According to r²SCAN, a C dangling bond (backed by three Si) near the interface of nitrided SiO2 on the polar faces of 4H-SiC (1.0 Å into the 4H-SiC from interface 2, the C face, (000-1), of 4H-SiC against nitrided SiO2) (remark: one site in one model; shallow levels aren't counted) has an equilibrium charge state for E_F = E_VBM of 4H-SiC of 0.00 e and a q at E_F = E_CBM (4H-SiC) of -1 e.